Task: estimate the r²SCAN result for C on O's site next to Mg on Hf's site in monoclinic HfO2 (P21/c) (charge -2, on the O site with 3 Hf at 2.04 to 2.14 Å, atom: Hf with 6 O at 2.13 to 2.19 Å and 1 C at 2.15 Å, 2.1 Å from the defect).
Answer: net Bader charge on Hf in the ground state 2.46 e and Bader charge difference Δq of Hf (defective minus pristine crystal) -0.19 e